Calculated properties

compound  space group  case  theory  remark  result  experiment
cubic rubidium chloride  Pm-3m, No. 221  biaxially strained by +2% in the (111) plane  HSE06  -  theoretical band gap Eg 5.98 eV  unstrained RbCl (NaCl type, Fm-3m): band gap 8.2 eV
Sc2GeSiO7  Cm  +1.6% biaxial strain in the (010) plane  PBE  -  hole effective mass (harmonic mean over directions) 2.457 m0; energy relative to the unstrained structure 4.070 meV/atom; half-trace of the in-plane stress tensor (compression negative) 3.455 GPa  -
Sr3ZrTiO7  I4mm  -  PBE  -  V/N 14.5 Å³/atom  -
CuAu-ordered Ga2SbAs  P-4m2  +0.75% biaxial strain in the (100) plane  B3LYP  doubtful: the run may have ended in a false, metastable or unconverged electronic or spin state  theoretical band gap Eg 0.16 eV  unstrained GaAs0.5Sb0.5 (alloy, F-43m): band gap 0.81 eV
rhombohedral Cd2I3Cl  R-3m, No. 166  -  PBE+D3(BJ)  -  V/N 33.5 Å³/atom  -
hexagonal TaSn  P-6m2, No. 187  -  PBE  -  density of states N(E) averaged over approximately EF ± 0.4 eV 1.167 states/eV per atom  -
wurtzite gallium antimonide  -  -  r2SCAN  -  V/N 28.7 Å³/atom  -
monoclinic ScTaMo2  P2/m, No. 10  -  PET-OMAD-S (machine-learned potential)  -  lowest zone-center optical phonon frequency (negative if imaginary) 114.1 cm⁻¹  -
trigonal GeYGa3Te7  P3m1, No. 156  -  r2SCAN+rVV10  -  V/N 28.5 Å³/atom  -
hexagonal niobium nitride  P6_3/mmc, No. 194  keeping the ZrN lattice  LDA  doubtful  avg. Fermi velocity vF 4.572 10⁵ m/s  -
Sn3GeSSe7  -  ultrathin sheet, biaxial strain ε∥ = +2%  HSE06+D3(BJ)  doubtful  ionization potential 6.63 eV  -
tetragonal BaSr2Ge3O9  P4/mmm, No. 123  keeping the BaSr2Sn3O9 lattice  r2SCAN  -  mean nearest-neighbour distance 2.194 Å; mean distance between the germanium site and the 6 closest atoms 2.045 Å  -